Calculated properties

formula  system  theory  remark  electric quadrupole coupling constant C_Q of the O-17 nucleus [MHz]  quadrupole asymmetry parameter η
amorphous mixed oxide of indium, gallium and zinc in the atomic proportions 2:1:1  O atom (bonded to 1 In, 1 Ga and 1 Zn at 1.82 to 2.18 Å), undefected host, quenched structure no. 1  r²SCAN  such values missed their lab check; a learned potential made the glass  4.86  0.49